Calculated properties

At the r2SCAN ΔSCF on r2SCAN+rVV10 geometries level, an F atom (bonded to Ti; accepting an H bond from O; one of 4 alike) of intact adsorbed TiF4 on α-cristobalite SiO2(101) with 4.9 single silanols per nm² (coverage 0.61 per nm²) (remark: not checked against measurements) shows a F 1s CLS vs. Ti-bonded F in gas-phase TiF4 of -1.89 eV, a F 1s BE shift, initial-state part (reference: F bonded to Ti in gas-phase TiF4) of -0.93 eV and a core-hole screening part of the F 1s CLS relative to F bonded to Ti in an isolated TiF4 molecule of -0.96 eV.
According to rev-vdW-DF2//r2SCAN+rVV10, the reaction C2F3O2* + H2O → CF3COOH + OH* at a full inhibitor layer of CF3COOH (bound by CF3COOH + NH2* → C2O2F3* + NH3; 3.4 per nm²) on amorphous Si3N4 surface with 4.3 NH2 nm⁻² and 4.3 NH nm⁻² (in-plane cell area 1.16 nm²) (remark: r2SCAN+rVV10 missed its lab check on layers' densities and losses; a higher saddle may lie on the way; its edge-sharing tetrahedra may be unusually reactive; one patch of a glass that a learned potential made; the slab has a lower form) has a ΔE‡ (from the adsorbed state) of 0.74 eV and an energy of the transition state with respect to the separated reactants of 0.17 eV.
According to DFT-r2SCAN, a Zn atom (neighbours O at 1.93, 2.03 and 2.05 Å; H at 1.69 Å; nearest metal Zn at 3.06 Å; 1.69 Å from the defect) at interstitial H (charge -1; as H on metal; nearest metals Zn at 1.7 Å, Zn at 1.8 Å, In at 3.1 Å, In at 3.4 Å and Zn at 3.7 Å) in low-density a-InGaZnO4 (ρ = 5.24 g/cm³) (remark: not checked against measurements; a learned potential made the glass; the structure isn't a minimum in HSE06; usually not the lowest form at this charge; includes a lasting rearrangement of the glass; without the cell's charged background, about 0.2 eV higher per unit of positive charge; with the core hole its sign may differ) has an initial-state Zn 1s core-level binding energy shift relative to the Zn average in the defect-free film of 0.73 eV and a Zn 1s binding energy shift in the initial-state approximation, relative to the same atom without the defect of 0.68 eV.
According to optB88-vdW//rev-vdW-DF2, the reaction CH3CHC* → CH2CHC* + H* on Mo/N-terminated β-Mo2N(001) (remark: not checked against measurements; the program warned about an electronic state) has an energy change of the surface reaction, each species adsorbed on its own of -0.01 eV.
According to r2SCAN+rVV10, a single Cu adatom on Mo(110) with Ti in a quarter of its top layer (remark: the added element's arrangement is assumed) has a nearest-neighbor Mo distance at the saddle point of the minimum-barrier hop of 2.44 Å, a z_TS − z_top(clean) for the lowest-barrier hop of 1.96 Å, a Bader charge at the saddle point for the most favorable hop of -0.34 e and an absolute Hirshfeld spin moment of the adatom at the saddle point of the easiest hop of 0.00 μ_B.
At the r2SCAN+rVV10 level, perovskite-type CaTiO3 (biaxially strained (111) film, ε = 0%, Pnma structure) (remark: not checked against measurements; its symmetry isn't settled) shows an energy cost of straining the stress-free cell of 2.3 meV per formula unit and a ½(σ_11 + σ_22) in the film plane (positive when tensile) of 0.9 GPa.
At the r2SCAN+rVV10 level, MoCl5 adsorbed on a full inhibitor layer of 1-octanethiol (bound by OctSH + OH* → C8H17S* + H2O; 4.5 per nm²), less one molecule per cell, on amorphous Al2O3 with 7.2 OH per 100 Å² of surface (in-plane cell area 1.11 nm²) (remark: one patch of a glass that a learned potential made; the slab has a lower form) shows a shortest distance from the molecule's Mo to an inhibitor's S of 2.41 Å, a z(Mo, precursor) − z(top heavy atom, undisturbed layer) of -5.8 Å and a net charge of the adsorbed molecule by Bader charge analysis of -0.50 e.
At the rev-vdW-DF2 level, Al5 Mo1 (#182) shows a ΔE_f of -0.23 eV atom⁻¹.